Simulation summary

[r2SCAN] CaMg2Cu2Ge2 (R-3m): ε′(633 nm) = 13, imaginary relative permittivity (2nk) at 633 nm = 15
[r2SCAN] Ta-Fe-Pd compound TaFe2Pd8 (C2/m, no. 12): mean Bader charge on tantalum atoms = 1.65 e, mean Bader charge on iron atoms = 0.77 e, mean Bader charge on palladium atoms = -0.40 e
[r2SCAN+rVV10 shifted to the HSE06 gap] C6H15NO2 (P-1, no. 2): principal refractive index at 589 nm (axis inclined 36° to c) = 1.50, index of refraction at 55° to the b-axis for a wavelength of 589 nm = 1.54, principal refractive index at 589 nm (28° from a) = 1.58
[r2SCAN] Fe5Co (P4/mmm): saturation magnetisation μ_0M_s = 2.54 T, spin polarization at the Fermi level = -53 %
[r2SCAN+U] yttrium manganese oxide Y3MnO7 (C2221, no. 20): B/G = 1.84, longitudinal sound velocity vL = 7.19 km/s, transverse wave speed cT = 4.04 km/s, average sound speed v_avg = 4.49 km/s, Debye temperature = 575 K, κ_min = 1.6 W/m·K
[r2SCAN] LaPd4CuSb2 (R-3m): maximum ρλ over the transport axes = 56.0 ×10⁻¹⁶ Ω m²
[HSE06] Cs2Am3O6 (C2/m): theoretical direct band gap = 0.45 eV
[r2SCAN+rVV10] TiCl4·5H2O (C2/c, no. 15): formation energy from the elements = -1.3 eV per atom
[r2SCAN] magnesium palladium arsenide MgPd2As (Pnma, no. 62): average interband ε₂ between 800 and 2500 nm = 29
[r2SCAN] Y3GeN2 (P63/mmc, no. 194): number of electrons in occupied 4d states per Y atom = 1.7, occupied Y 4d band centre relative to EF = -2.98 eV, number of electrons in occupied 4s states per Ge atom = 1.5, occupied Ge 4s band centre relative to EF = -8.15 eV, number of electrons in occupied 4p states per Ge atom = 2.8, occupied Ge 4p band centre relative to EF = -2.00 eV
[r2SCAN] gold bismuth phosphide Au2BiP2 (Cmcm, no. 63): Fermi-level DOS projected onto Au 5d orbitals (per eV per Au atom) = 0.12, Fermi-level DOS projected onto Bi 6s orbitals (per eV per Bi atom) = 0.017, Fermi-level DOS projected onto Bi 6p orbitals (per eV per Bi atom) = 0.93, Fermi-level DOS projected onto P 3p orbitals (per eV per P atom) = 0.14
[r2SCAN] Mg3Au2In3 (P-62m): unsigned quadrupole coupling constant (QCC) of In = 97.5 MHz, maximum indium nuclear quadrupole resonance (NQR) frequency = 14.8 MHz
[r2SCAN] YRh2B2 (I4/mmm): Fermi-level DOS projected onto Y 4d orbitals (per eV per Y atom) = 0.35, Fermi-level DOS projected onto Rh 4d orbitals (per eV per Rh atom) = 0.19, Fermi-level DOS projected onto B 2p orbitals (per eV per B atom) = 0.19
[r2SCAN+rVV10] RbOsCl2F6 (Pmmn, no. 59): effective mass of electrons = 5.50 m₀
[r2SCAN] BaCaZnS3 (Cmcm) (remark: elastically unstable): second-order elastic constant C11 = 99.3 GPa, second-order elastic constant C12 = 34.3 GPa, second-order elastic constant C13 = 18.8 GPa, second-order elastic constant C22 = 76.1 GPa, second-order elastic constant C23 = 18.1 GPa, second-order elastic constant C33 = 67.4 GPa
[r2SCAN+U] BaCa2CuF8 (P-1): mean Bader atomic volume of barium = 23.6 Å^3, mean Bader atomic volume of calcium = 12.0 Å^3, mean Bader atomic volume of copper = 11.4 Å^3, mean Bader atomic volume of fluorine = 15.1 Å^3
[r2SCAN+U] cobalt protactinium oxide CoPaO4 (P4/nbm, no. 125): total magnetic moment per atom = 0.0 μB per atom
[r2SCAN] potassium barium copper sulfide K3BaCu7S6 (C2/m, no. 12): second-order elastic constant C44 = 23.0 GPa, second-order elastic constant C55 = 24.3 GPa, second-order elastic constant C66 = 21.0 GPa, second-order elastic constant C15 = -5.7 GPa, second-order elastic constant C25 = 7.7 GPa, second-order elastic constant C35 = 1.3 GPa
[r2SCAN+rVV10] barium calcium nitride BaCaN (R3m, no. 160): Im ε_inter at ħω = 0.5 eV = 0.04, Im ε_inter at ħω = 0.75 eV = 1.2, Im ε_inter at ħω = 1 eV = 2.5, Im ε_inter at ħω = 1.25 eV = 2.5, Im ε_inter at ħω = 1.5 eV = 1.7, Im ε_inter at ħω = 2 eV = 2.5
[r2SCAN+rVV10] silver nickel vanadium selenide Ag2NiVSe4 (P-42m, no. 111): rate of change of the band gap with pressure = -58.3 meV/GPa, theoretical ∂Eg/∂(ln V) = 1.70 eV, theoretical dE_g^dir/d ln V = 1.29 eV, logarithmic volume derivative of the magnetic moment = 0.39, B = 29.2 GPa
[r2SCAN] U-Tc-Ni compound UTcNi2 (P4/mmm, no. 123): Im ε_inter at ħω = 0.5 eV = 27, Im ε_inter at ħω = 0.75 eV = 36, Im ε_inter at ħω = 1 eV = 36, Im ε_inter at ħω = 1.25 eV = 38, Im ε_inter at ħω = 1.5 eV = 41, Im ε_inter at ħω = 2 eV = 30
[r2SCAN+rVV10] rubidium copper magnesium chloride Rb2CuMgCl5 (Cmc21, no. 36): mean Bader charge on rubidium atoms = 0.86 e, mean Bader charge on copper atoms = 0.61 e, mean Bader charge on magnesium atoms = 1.74 e, mean Bader charge on chlorine atoms = -0.81 e
[r2SCAN] YNiIn4 (Cmcm): mean Bader charge on yttrium atoms = 1.60 e, mean Bader charge on nickel atoms = -0.73 e, mean Bader charge on indium atoms = -0.22 e
[r2SCAN+rVV10] SrSn2Se4 (Pnma): mean Bader charge on strontium atoms = 1.54 e, mean Bader charge on tin atoms = 1.15 e, mean Bader charge on selenium atoms = -0.96 e